| formula | space group | method | result |
|---|---|---|---|
| MoRh₄Pt₄ | No. 139 | r²SCAN | CIE 1976 lightness 90; a* 0.00; colour coordinate b* 2; CIELAB chroma 2 |
| MoTeS | No. 186 | r2SCAN + SOC | spin splitting ΔEVB 0.00 meV; spin splitting of the conduction band 23 meV |